First-principles data

DFT (r2SCAN) gives the recoil ejection of NH from the surface of β-Si3N4(0001) surface with 6.0 NH2/nm² and 6.0 NH/nm² (whole NH group kicked along the outward surface normal, 2 N–Si bonds to the surface, group's N atom 2.35 Å below the topmost atom, 1.50 nm² cell, 0 K) a mean length of its N-Si bonds to the surface (before the kick) of 1.71 Å, a N-H bond length within the group (before the kick) of 1.02 Å, a pre-recoil total Bader charge of the fragment of -1.54 e, a Bader effective charge of the struck nitrogen atom before momentum transfer of -2.00 e and a mean Bader charge on the bonded Si neighbors before the kick of 3.08 e.